[HSE06-D3(BJ)//r²SCAN+rVV10] clean InP(001)-2×4 with mixed dimers, neutral O atom on P's site, 2.77 nm² cell (remark: r2SCAN+rVV10 missed its lab check): segregation energy from the seventh atomic layer to the third atomic layer (negative if favourable) = -0.77 eV, segregation energy from the seventh atomic layer to the fifth atomic layer (negative if favourable) = -0.24 eV